DFT results

Crystal & Method & Remark & Diffusion barrier for hops on the terrace above the step [eV] & E$_{d}$ for hopping along the lower side of the step edge [eV] & Hopping barrier for interlayer transport down the step, measured from the upper-edge site [eV] & Ehrlich–Schwoebel barrier for hopping (step-descent saddle energy minus terrace saddle energy) [eV] & Step-descent barrier by exchange, from the upper step edge [eV] & ES barrier for descent by exchange, E$_{saddle}$(step) − E$_{saddle}$(terrace) [eV] \\
\hline
single Cu adatom at an W-substituted A-type step of Cu(111), with every second edge atom replaced by W & DFT-PBEsol & the same calculation in r2SCAN+rVV10 missed its lab check on barriers; the added element's arrangement is assumed & 0.103 & 0.441 & 0.279 & -0.178 & 0.132 & -0.325 \\
Ru adatom at a close-packed Rh(100) step & DFT-PBEsol & the same calculation in r2SCAN+rVV10 missed its lab check on barriers; functionals disagree on its spin & 1.156 & 0.942 & 1.598 & 0.600 & 0.877 & -0.121 \\